| Compound | System | Functional | Remark | Result |
|---|---|---|---|---|
| amorphous In-Zn-O with In:Zn = 1:2 | O atom (bonded to 1 In and 3 Zn at 1.92 to 2.22 Å), quenched sample no. 6, free of defects | DFT-r2SCAN | such values missed their lab check; a learned potential made the glass | C_Q(¹⁷O) -2.05 MHz; electric-field-gradient (EFG) asymmetry η 0.19 |
| amorphous Ga-Zn-O with Ga:Zn = 1:1 | O atom (bonded to 1 Ga and 2 Zn at 1.84 to 1.92 Å), quenched sample no. 4, free of defects | DFT-r2SCAN | such values missed their lab check; a learned potential made the glass | C_Q(¹⁷O) 4.96 MHz; electric-field-gradient (EFG) asymmetry η 0.70 |
| amorphous Ga-Zn oxide (Ga:Zn = 5:1) | O atom (bonded to 3 Ga; 3.61 Å from the defect) at an O vacancy (charge 0; the missing O was bonded to 3 Ga; nearest metals Ga at 1.4 Å, Ga at 1.6 Å, Ga at 2.0 Å, Ga at 2.8 Å and Zn at 3.1 Å) | HSE06 on r²SCAN geometries | such values missed their lab check; a learned potential made the glass | C_Q(¹⁷O) 4.51 MHz |
| amorphous In-Ga-Zn oxide (In:Ga:Zn = 1:4:1) | O atom (bonded to 3 Ga; to 3 Ga and 1 Zn without the defect; 3.07 Å from the defect) at an O vacancy (charge +2; the missing O was bonded to 1 In, 1 Ga and 1 Zn; nearest metals Ga at 2.0 Å, Zn at 2.3 Å, In at 2.8 Å, Ga at 3.1 Å and Zn at 3.1 Å) | DFT-r2SCAN | such values missed their lab check; a learned potential made the glass; includes a lasting rearrangement of the glass | C_Q(¹⁷O) 5.79 MHz; electric-field-gradient (EFG) asymmetry η 0.13 |
| amorphous In-Ga-Zn oxide (In:Ga:Zn = 3:1:1) | O atom (bonded to 1 In and 2 Ga; to 2 In and 1 Ga without the defect; 3.62 Å from the defect) at an O vacancy with one H 2.2 Å away (charge -1; as H on metal; the missing O was bonded to 2 In and 1 Zn; the metals nearest to the vacant site are In at 1.6 Å, Zn at 1.7 Å, In at 2.4 Å, Ga at 3.3 Å and In at 3.5 Å) | DFT-r2SCAN | such values missed their lab check; a learned potential made the glass; it may ionize in a larger cell; metals trap two of the electrons, and in HSE06 such forms are almost never as stable as charge +1 | C_Q(¹⁷O) 3.30 MHz; electric-field-gradient (EFG) asymmetry η 0.58 |
| amorphous In-Ga-Zn oxide (In:Ga:Zn = 1:1:2) | O atom (bonded to 2 Ga and 1 Zn; 3.35 Å from the defect) at an O vacancy (charge +2; the missing O was bonded to 2 Ga and 1 Zn; nearest metals Zn at 2.6 Å, Ga at 2.9 Å, Ga at 3.0 Å, Zn at 3.1 Å and Zn at 3.2 Å) | LAK on r²SCAN geometries | such values missed their lab check; a learned potential made the glass; includes a lasting rearrangement of the glass | C_Q(¹⁷O) 5.23 MHz |
| amorphous In-Ga-O with In:Ga = 1:1 | O atom (bonded to 1 In and 2 Ga at 1.83 to 2.02 Å), quenched sample no. 7, free of defects | HSE06 on r²SCAN geometries | such values missed their lab check; a learned potential made the glass | C_Q(¹⁷O) 5.47 MHz |
| amorphous In-Ga-O with In:Ga = 2:1 | O atom (bonded to 3 In; 2.93 Å from the defect) at an O vacancy holding one H (charge +1; as H on metal; the missing O was bonded to 1 In and 2 Ga; nearest metals Ga at 1.9 Å, Ga at 2.5 Å, In at 2.6 Å, In at 2.9 Å and Ga at 3.6 Å) | DFT-r2SCAN | such values missed their lab check; a learned potential made the glass | C_Q(¹⁷O) 5.28 MHz; electric-field-gradient (EFG) asymmetry η 0.35 |
| amorphous Ga-Zn-O with Ga:Zn = 1:2 | O atom (bonded to 2 Ga and 2 Zn; 3.55 Å from the defect) at an O vacancy (charge 0; the missing O was bonded to 4 Zn; nearest metals Zn at 1.4 Å, Zn at 1.4 Å, Zn at 1.7 Å, Zn at 3.1 Å and Zn at 3.4 Å) | LAK on r²SCAN geometries | such values missed their lab check; a learned potential made the glass | C_Q(¹⁷O) -3.48 MHz |
| amorphous In-Zn oxide (In:Zn = 1:3) | O atom (bonded to 2 In and 2 Zn; 3.09 Å from the defect) at an O vacancy holding one H (charge -1; as H on metal; the missing O was bonded to 1 In and 3 Zn; nearest metals In at 1.5 Å, Zn at 1.8 Å, Zn at 1.9 Å, Zn at 2.2 Å and In at 3.3 Å) | HSE06 on r²SCAN geometries | such values missed their lab check; a learned potential made the glass; it may ionize in a larger cell; metals trap two of the electrons, and in HSE06 such forms are almost never as stable as charge +1 | C_Q(¹⁷O) 3.03 MHz |
| amorphous In-Zn-O with In:Zn = 5:1 | O atom (bonded to 4 In; 2.75 Å from the defect) at interstitial H (charge -1; as a hydroxyl; nearest metals Zn at 2.2 Å, In at 2.3 Å, In at 2.6 Å, In at 2.8 Å and In at 3.4 Å) | DFT-r2SCAN | such values missed their lab check; a learned potential made the glass; it may ionize in a larger cell; metals trap two of the electrons, and in HSE06 such forms are almost never as stable as charge +1 | C_Q(¹⁷O) -2.13 MHz; electric-field-gradient (EFG) asymmetry η 0.64 |
| amorphous In-Ga-O with In:Ga = 1:5 | O atom (bonded to 1 In and 2 Ga at 1.88 to 2.08 Å), quenched sample no. 8, free of defects | DFT-r2SCAN | such values missed their lab check; a learned potential made the glass | C_Q(¹⁷O) 6.16 MHz; electric-field-gradient (EFG) asymmetry η 0.16 |
| a-InGaZnO (In:Ga:Zn = 3:2:1) | O atom (bonded to 1 In and 2 Ga at 1.85 to 2.32 Å), quenched sample no. 6, free of defects | DFT-r2SCAN | such values missed their lab check; a learned potential made the glass; the sign means little, as η is near 1 | C_Q(¹⁷O) 4.77 MHz; electric-field-gradient (EFG) asymmetry η 0.95 |
| amorphous In-Zn-O with In:Zn = 1:1 | O atom (bonded to 3 In and 1 Zn; to 2 In and 1 Zn without the defect; 3.22 Å from the defect) at interstitial H (charge -1; as H on metal; nearest metals Zn at 1.7 Å, Zn at 1.8 Å, Zn at 2.8 Å, Zn at 3.1 Å and In at 3.5 Å) | LAK on r²SCAN geometries | such values missed their lab check; a learned potential made the glass; usually not the lowest form at this charge | C_Q(¹⁷O) 2.74 MHz |
| amorphous In-Ga-Zn oxide (In:Ga:Zn = 2:3:1) | O atom (bonded to 3 In; 3.31 Å from the defect) at an O vacancy holding one H (charge -1; as H on metal; the missing O was bonded to 2 In and 2 Ga; nearest metals Ga at 1.8 Å, In at 2.4 Å, Ga at 2.5 Å, In at 3.1 Å and In at 3.3 Å) | LAK on r²SCAN geometries | such values missed their lab check; a learned potential made the glass; it may ionize in a larger cell; metals trap two of the electrons, and in HSE06 such forms are almost never as stable as charge +1 | C_Q(¹⁷O) 5.47 MHz |
| a-InGaZnO (In:Ga:Zn = 4:1:1) | O atom (bonded to 1 In and 3 Zn; 3.38 Å from the defect) at an O vacancy with one H 4.2 Å away (charge -1; as H on metal; the missing O was bonded to 1 In and 2 Ga; the metals nearest to the vacant site are Zn at 1.7 Å, In at 1.8 Å, In at 2.3 Å, In at 2.4 Å and Ga at 3.5 Å) | LAK on r²SCAN geometries | such values missed their lab check; a learned potential made the glass; metals trap two of the electrons, and in HSE06 such forms are almost never as stable as charge +1 | C_Q(¹⁷O) 1.14 MHz |
| amorphous Ga-Zn-O with Ga:Zn = 1:5 | O atom (bonded to 1 Ga and 2 Zn; 3.34 Å from the defect) at an O vacancy holding one H (charge -1; as H on metal; the missing O was bonded to 1 Ga and 3 Zn; nearest metals Zn at 1.6 Å, Zn at 2.2 Å, Zn at 2.2 Å, Ga at 2.3 Å and Zn at 3.3 Å) | LAK on r²SCAN geometries | such values missed their lab check; a learned potential made the glass; it may ionize in a larger cell; metals trap two of the electrons, and in HSE06 such forms are almost never as stable as charge +1 | C_Q(¹⁷O) 4.95 MHz |
| amorphous In-Zn-O with In:Zn = 1:5 | O atom (bonded to 4 Zn; 3.49 Å from the defect) at interstitial H (charge +1; as a hydroxyl; nearest metals Zn at 2.4 Å, Zn at 2.5 Å, Zn at 2.5 Å, Zn at 2.6 Å and Zn at 2.6 Å) | DFT-r2SCAN | such values missed their lab check; a learned potential made the glass; includes a lasting rearrangement of the glass | C_Q(¹⁷O) -0.91 MHz; electric-field-gradient (EFG) asymmetry η 0.75 |
| amorphous In-Ga-Zn oxide (In:Ga:Zn = 10:1:1) | O atom (bonded to 3 In and 1 Zn; 3.51 Å from the defect) at interstitial H (charge -1; as a hydroxyl; nearest metals Ga at 2.7 Å, Zn at 2.7 Å, In at 2.8 Å, In at 3.0 Å and In at 3.2 Å) | LAK on r²SCAN geometries | such values missed their lab check; a learned potential made the glass; it may ionize in a larger cell; metals trap two of the electrons, and in HSE06 such forms are almost never as stable as charge +1; includes a lasting rearrangement of the glass | C_Q(¹⁷O) -1.41 MHz |
| amorphous Ga2O3 | O atom (bonded to 3 Ga; 2.76 Å from the defect) at an O vacancy holding one H (charge -1; as H on metal; the missing O was bonded to 3 Ga; nearest metals Ga at 1.9 Å, Ga at 1.9 Å, Ga at 2.0 Å, Ga at 2.6 Å and Ga at 3.2 Å) | DFT-r2SCAN | such values missed their lab check; a learned potential made the glass; metals trap two of the electrons | C_Q(¹⁷O) 5.72 MHz; electric-field-gradient (EFG) asymmetry η 0.48 |
| amorphous In-Ga-O with In:Ga = 1:2 | O atom (bonded to 2 In and 2 Ga; 3.65 Å from the defect) at interstitial H (charge +1; as a hydroxyl; nearest metals Ga at 2.3 Å, In at 2.7 Å, Ga at 3.1 Å, In at 3.3 Å and Ga at 3.3 Å) | HSE06 on r²SCAN geometries | such values missed their lab check; a learned potential made the glass | C_Q(¹⁷O) -1.45 MHz |
| amorphous Ga-Zn oxide (Ga:Zn = 2:1) | O atom (bonded to 3 Ga; 3.74 Å from the defect) at interstitial H (charge +1; as a hydroxyl; nearest metals Ga at 2.3 Å, Ga at 2.4 Å, Ga at 2.6 Å, Zn at 2.6 Å and Zn at 3.0 Å) | DFT-r2SCAN | such values missed their lab check; a learned potential made the glass | C_Q(¹⁷O) 6.02 MHz; electric-field-gradient (EFG) asymmetry η 0.13 |
| a-InGaZnO (In:Ga:Zn = 5:1:6) | O atom (bonded to 3 In and 1 Zn; 2.91 Å from the defect) at an O vacancy with one H 3.3 Å away (charge -1; as H on metal; the missing O was bonded to 2 In and 2 Zn; the metals nearest to the vacant site are In at 1.6 Å, Zn at 1.8 Å, Zn at 2.0 Å, Zn at 2.3 Å and Zn at 3.6 Å) | LAK on r²SCAN geometries | such values missed their lab check; a learned potential made the glass; it may ionize in a larger cell; metals trap two of the electrons, and in HSE06 such forms are almost never as stable as charge +1 | C_Q(¹⁷O) -1.20 MHz |
| low-density a-InGaZnO4 (ρ = 5.53 g/cm³) | O atom (bonded to 1 In and 2 Ga; 2.86 Å from the defect) at an O vacancy with one H 3.2 Å away (charge -1; as H on metal; the missing O was bonded to 3 In and 1 Ga; the metals nearest to the vacant site are Zn at 1.4 Å, In at 1.8 Å, In at 2.3 Å, Ga at 3.0 Å and Ga at 3.5 Å) | HSE06 on r²SCAN geometries | such values missed their lab check; a learned potential made the glass; metals trap two of the electrons, and in HSE06 such forms are almost never as stable as charge +1; includes a lasting rearrangement of the glass | C_Q(¹⁷O) 3.71 MHz |